[DFT (r2SCAN)] antimony on Si sites in the B20 CoSi(001) / N-terminated TiN(111) coincidence interface, areal solute density 1/1.15 nm⁻², commensurate 6:15 surface cells, θ = 0°, ε(TiN) = 1.5%, -2.4% (remark: not checked against measurements; an idealized interface, with no sites tried inside the TiN; r2SCAN probably overstates its magnetism; may not be fully relaxed; the host has moments that may be an artifact; the interface was relaxed in a higher electronic state): energy of segregation to the TiN free surface created by fracture, from a substitutional site in bulk CoSi (negative if exothermic) = -2.04 eV